Calculated properties

| crystal | method | remark | energy per atom referenced to the MoSi2-type structure [meV/atom] |
|---|---|---|---|
| hexagonal tungsten silicide | DFT (PBE) | doubtful: it includes the strain energy of another functional's geometry | 69.71 |